Calculated properties

At the harmonic transition-state theory on r²SCAN+rVV10//rev-vdW-DF2 level, the reaction Al(CH3)(Cp)* → Al(CH3)* + (Cp)* on Al/Cu-terminated θ-CuAl2(101) (remark: the same calculation in rev-vdW-DF2 missed its lab check on barriers) shows a 200 °C forward rate constant, log10(k/s⁻¹) of 9.8, a 300 °C forward rate constant, log10(k/s⁻¹) of 10.3, a 400 °C forward rate constant, log10(k/s⁻¹) of 10.6 and a log10 k<sub>b</sub> (s⁻¹ per site, unit coverages) at 300 °C of 8.9.
According to binary-encounter-Bethe (BEB) theory on G0W0 levels//ωB97X-D3(BJ), gaseous HfCl3(acac) (name: (acetylacetonato)trichlorohafnium) (remark: not checked against measurements) has a total electron impact ionisation cross-section at 100 eV of 28.6 Å², a total electron impact ionisation cross-section at 200 eV of 22.8 Å², a total electron impact ionisation cross-section at 500 eV of 13.4 Å² and a total electron impact ionisation cross-section at 1000 eV of 8.11 Å².
At the LAK on r²SCAN geometries level, an O atom (bonded to 3 In; 3.07 Å from the defect) at an O vacancy holding one H (charge -1; as H on metal; the missing O was bonded to 4 In; nearest metals In at 1.9 Å, In at 1.9 Å, In at 2.2 Å, In at 2.7 Å and In at 3.9 Å) in amorphous In-Ga-Zn oxide (In:Ga:Zn = 4:1:1) (remark: such values missed their lab check; a learned potential made the glass; it may ionize in a larger cell; metals trap two of the electrons, and in HSE06 such forms are almost never as stable as charge +1) shows a ¹⁷O quadrupolar coupling constant C_Q of 4.87 MHz.
At the PBEsol on HSE06 geometries level, Se substituting for O in baddeleyite-type HfO<sub>2</sub> (charge +3, spin 1/2, on the O site with 3 Hf at a mean 2.08 Å, about C1 symmetry, nucleus: O with 3 Hf at 2.07 to 2.16 Å, 2.53 Å from the atom with the most spin) (remark: this charge is never the stable one) shows an isotropic ¹⁷O HFCC of -26.7 MHz, an anisotropic part b of the ¹⁷O hyperfine interaction (A∥ = a<sub>iso</sub> + 2b) of -17.5 MHz, a ¹⁷O quadrupole coupling constant of 1.54 MHz and a Voronoi atomic spin population ρ of 0.116 electrons.
At the HSE06 on r²SCAN geometries level, an O atom (bonded to 1 Ga and 2 Zn at 1.82 to 1.95 Å) (the higher in coupling of 2 such) in amorphous gallium-zinc oxide (1:1 Ga:Zn) (quenched, defect-free, sample ID 6) (remark: such values missed their lab check; a learned potential made the glass) shows a ¹⁷O quadrupolar coupling constant C_Q of 6.09 MHz.
At the G0W0@ωB97X-D3(BJ)//ωB97X-D3(BJ) level, gaseous SiMe3(dmp) (name: (3-dimethylaminopropyl)trimethylsilane) shows an IE of occupied level 7, numbered from the top with degenerate levels merged of 13.1 eV, an IE of occupied level 8, numbered from the top with degenerate levels merged of 13.5 eV, an IE of occupied level 9, numbered from the top with degenerate levels merged of 13.8 eV, an IE of occupied level 10, numbered from the top with degenerate levels merged of 14.1 eV, an IE of occupied level 11, numbered from the top with degenerate levels merged of 14.5 eV and an IE of occupied level 12, numbered from the top with degenerate levels merged of 14.7 eV.
At the DFT-PBEsol level, Cu substituting for Si at the coincidence interface of Pnma NiSi(010) with Ta-terminated WC-type TaN(0001) (one solute atom per 1.42 nm², matched at 5:19 surface cells, rotated by 7.4°, TaN strained by 3.5% and -3%) (remark: the same calculation in r2SCAN missed its lab check; an idealized interface, with no sites tried inside the TaN; the conductor would break within itself first) shows a Rice-Wang change in work of separation per solute atom, solute on the NiSi fracture surface (negative if embrittling) of -0.32 eV.
At the DFT-r2SCAN level, Ga on Al's site next to Y on Al's site in alpha-Al2O3 (R-3c) (charge -2, atom: Y with 6 O at 2.15 to 2.21 Å and 1 Ga at 2.60 Å, part of the defect) shows a ground-state q<sub>Bader</sub>(Y) of 2.05 e.
At the DFT-PBEsol level, Lu-doped polar orthorhombic HfO<sub>2</sub> (Pca2₁) with Lu on 6.25% of cation sites and charge-compensating vacancies on 1.56% of O sites (polar-phase (001) in-plane lattice, ε<sub>∥</sub> = -2%, this phase in its lowest-energy epitaxial orientation, single quasirandom Hf<sub>30</sub>Lu<sub>2</sub>O<sub>63</sub> supercell) (remark: not checked against measurements) shows a smallest of the three pseudocubic lattice parameters of 4.928 Å, a median of the three pseudocubic lattice parameters of 5.131 Å and a maximum pseudocubic lattice parameter of 5.258 Å.
At the PBEsol on r²SCAN geometries level, the coherent twin interface on the (111) plane in CdSe (F-43m) (twinned by rotation, polarity preserved) shows a change in electron potential energy across the fault in the direction of the cation face of 0.023 eV.
According to HSE06 on r²SCAN geometries, an O atom (bonded to 3 Ga; 3.48 Å from the defect) at an O vacancy holding two H (charge 0; as two H on metals; the missing O was bonded to 3 Ga; nearest metals Ga at 1.9 Å, Ga at 2.0 Å, Ga at 2.1 Å, Ga at 3.7 Å and Ga at 3.9 Å) in amorphous indium-gallium oxide (1:5 In:Ga) (remark: such values missed their lab check; a learned potential made the glass) has a ¹⁷O quadrupolar coupling constant C_Q of 5.30 MHz.
According to CCSD(T)//ωB97X-D3(BJ), the gas-phase ion-pair formation e⁻ + Ni(CO)3(PH3) → Ni(CO)3⁻ + PH3⁺ + e⁻ (remark: not checked against measurements; some of this molecule's thresholds have a large triples correction) has a thermochemical reaction threshold ΔE(0 K) of 9.88 eV.
According to RPBE//rev-vdW-DF2, the reaction Mo(N(CH3)2)2* → Mo(CH3NCH2)(N(CH3)2)* + H* on Si-terminated Mo5Si3(110) (remark: this method puts whole depositions too far uphill) has a ΔE of reaction with adsorbates at infinite separation of -0.46 eV.
At the DFT-HSE06 level, a Cl–Al defect pair (Cl<sub>O</sub>–Al<sub>Zr</sub>) in m-ZrO<sub>2</sub> (charge +1, spin 1/2, on the O site with 3 Zr at a mean 2.09 Å, about C1 symmetry, nucleus: O with 4 Zr at 2.14 to 2.41 Å, 2.51 Å from the atom with the most spin) (remark: this charge is never the stable one) shows an isotropic ¹⁷O HFCC of -6.71 MHz, an anisotropic part b of the ¹⁷O hyperfine interaction (A∥ = a<sub>iso</sub> + 2b) of -4.90 MHz, a ¹⁷O quadrupole coupling constant of -1.00 MHz, an asymmetry parameter of the electric-field-gradient (EFG) tensor of 0.86, a Voronoi atomic spin population ρ of 0.025 electrons and a s-projected spin magnetization within the atom's PAW sphere of 0.001 electrons.
According to LAK ΔSCF on r²SCAN geometries, a Zn atom (neighbours O at 1.92, 1.95, 1.98 and 2.04 Å; nearest metal Ga at 2.90 Å) in amorphous gallium-zinc oxide (5:1 Ga:Zn) (quenched, defect-free, sample ID 7) (remark: not checked against measurements; a learned potential made the glass) has a Zn 2p binding energy relative to the average for zinc in the defect-free film of 0.12 eV.
At the DFT-r2SCAN level, GaAlAs<sub>2</sub> in the P-4m2 structure with 12.5% Zn occupancy of the Al sublattice (1.4×10²¹ cm⁻³) (ordered alloy, periodically repeated neutral dopants, lattice constants fixed at the undoped r2SCAN values, no SOC) (remark: not checked against measurements) shows a valence band maximum relative to the Fermi level in the undoped crystal with the same hole density and a uniform neutralising background of 0.285 eV.
According to r²SCAN+rVV10//rev-vdW-DF2, the reaction Ti(N(CH3)2)3(Cp)* → Ti(N(CH3)2)2(Cp)* + N(CH3)2* on Si-terminated C54-TiSi2(111) precovered with 3.3 N(CH3)2 per nm² (slab cell with a surface area of 1.82 nm²) (remark: the same calculation in rev-vdW-DF2 missed its lab check on clean surfaces' barriers) has an intrinsic activation energy of the surface step, from the adsorbed reactant of 1.88 eV and an E<sub>TS</sub> − E(gas-phase reactant) of 1.13 eV.
At the r²SCAN+rVV10//rev-vdW-DF2 level, the dissociation of adsorbed SiH<sub>4</sub> into adsorbed SiH<sub>3</sub> and H on I-covered, Si-terminated tetragonal MoSi<sub>2</sub>(112) (6.5 I nm⁻²) (slab cell with a surface area of 1.24 nm²) (remark: not checked against measurements; the surface itself rearranges; the layer rearranges into a lower form than its reference; the layer has a lower arrangement that the search missed) shows a ΔE of reaction with adsorbates at infinite separation of 0.12 eV.
According to r²SCAN+rVV10, the reaction O-H* + Ge(OEt)4 → O-Ge(OEt)3* + EtOH (first ligand exchange) on (101) face of α-cristobalite (SiO<sub>2</sub>) bearing 4.9 single silanols (≡Si–OH) per square nanometre (A<sub>cell</sub> = 1.63 nm²) (remark: not checked against measurements) has a reactant adsorption energy (negative if bound) of -1.37 eV, an energy of reaction ΔE<sub>r</sub> (reactants and products both separated) of -0.88 eV and a reaction energy from separated reactants to separated products at the most favorable site found of -1.00 eV.
At the DFT-r2SCAN level, an O atom (bonded to 2 In, 1 Ga and 1 Zn at 1.97 to 2.33 Å) in In-Ga-Zn oxide (amorphous, 5:1:3 metal atomic ratio) (quenched, defect-free, sample ID 5) (remark: such values missed their lab check; a learned potential made the glass) shows a ¹⁷O quadrupolar coupling constant C_Q of 2.28 MHz and an EFG tensor asymmetry of 0.22.
At the RPBE//rev-vdW-DF2 level, the elementary step AlCl3* + * → AlCl2* + Cl* on Mo(110) (remark: this method puts whole depositions too far uphill) shows a ΔE of reaction with adsorbates at infinite separation of -0.30 eV.
At the harmonic transition-state theory on optB88-vdW//rev-vdW-DF2 level, the reaction Ni(tmeda)Cl<sub>2</sub>* + B* → Ni(tmeda)Cl* + BCl* on Ni(111) (tmeda: tetramethylethylenediamine) (remark: the same calculation in rev-vdW-DF2 missed its lab check on barriers; the path may rise further; only an estimate, as no saddle converged) shows a log10 of the site-normalized forward rate constant in s⁻¹ at unit coverages, 200 °C of 10.3, a log10 of the site-normalized forward rate constant in s⁻¹ at unit coverages, 300 °C of 10.6, a log10 of the site-normalized forward rate constant in s⁻¹ at unit coverages, 400 °C of 10.7 and a log10 k<sub>b</sub> (s⁻¹ per site, unit coverages) at 300 °C of -3.6.
At the r²SCAN on HSE06 geometries level, an Y–Y defect pair (Y<sub>Zr</sub>–Y<sub>Zr</sub>) in ZrSiO<sub>4</sub> (I4<sub>1</sub>/amd) (charge -1, spin 1/2, about Cs symmetry, nucleus: O with 1 Si at 1.61 Å, 1 Y at 2.23 Å and 1 Zr at 2.23 Å, 2.97 Å from the atom with the most spin, mean of 2 alike) (remark: the sign means little, as η is near 1) shows a ¹⁷O quadrupole coupling constant of -2.26 MHz.
At the PBE0-D3(BJ)//ωB97X-D3(BJ) level, the gas-phase dissociation Ga(NH2)(NHtBu)2 → Ga(NH2)(NHtBu) + NHtBu (remark: not checked against measurements) shows a bond dissociation energy at 0 K of 3.40 eV.